Calculated properties

HSE06 hybrid DFT run on GeSi2O6 in C2 finished: calculated band gap = 6.81 eV
r2SCAN meta-GGA run on Mg2Cd3TeS4 in P1 finished: density = 4.10 g/cm³, cohesive energy = 3.13 eV/atom
r2SCAN with independent particles and G0W0's gap, at 589 nm run on Mg3WN4 in Pmn2_1, gap: G0W0, wavelength: 589, thickness: 500 finished: refractive index at 589 nm, if that lies below the direct gap = 2.19, birefringence at 589 nm, if that lies below the direct gap = 0.032
r2SCAN meta-GGA run on Ti6CN2 in P4_2/mnm finished: bulk modulus = 209 GPa
HSE06 hybrid DFT run on body-centered cubic SF6 finished: calculated least direct gap = 9.08 eV
r2SCAN+rVV10 run on Y2Ru3Ge5 in Ibam finished: magnetic moment = 0.00 μB per atom
r2SCAN+rVV10 run on BaSc2Te4 in Pnma finished: bulk modulus = 48 GPa
HSE06 hybrid DFT run on Li2FeSiO4 in Pmn21 finished: calculated band gap = 3.69 eV
diffusion Monte Carlo on cohesion (with LDA's fixed nodes, against r2SCAN) run on Ca2SeBr2 in P-3m1 finished: correction by diffusion Monte Carlo to the cohesive energy = 0.06 eV per atom
r2SCAN meta-GGA run on Ca2Zn7Al in P-4m2 finished: bulk modulus = 64 GPa
r2SCAN+U run on BaV10O17 in C2/c finished: formation energy = -2.61 eV per atom
r2SCAN meta-GGA run on Mg3Rh4Pb(01-15) surface in R-3m finished: surface energy = 1.71 J/m²
HSE06 hybrid DFT run on Mn3PaO6 in P1 finished: calculated least direct gap = 3.37 eV
r2SCAN+rVV10 run on sulvanite-type Cu3VTe4 finished: calculated band gap = 0.73 eV
Boltzmann equation in r2SCAN+rVV10 run on Cs2PdAs2 in Cmcm, temperature: 300 finished: mean lattice thermal conductivity at 300 K by the Boltzmann equation in r2SCAN = 0.70 W/(m K), lattice thermal conductivity in its worst direction at 300 K by the Boltzmann equation in r2SCAN = 0.47 W/(m K), ratio of the best direction's lattice thermal conductivity to the worst's at 300 K by the Boltzmann equation in r2SCAN = 2.12, mean width of the phonons, as a share of their frequency, at 300 K by the Boltzmann equation in r2SCAN = 3.10 %, share of the lattice thermal conductivity that is tunnelling between modes at 300 K by the Boltzmann equation in r2SCAN = 11.00 %
DFT (PBEsol) run on Lu6Ni2Sn in Immm finished: magnetic moment = 0.00 μB per atom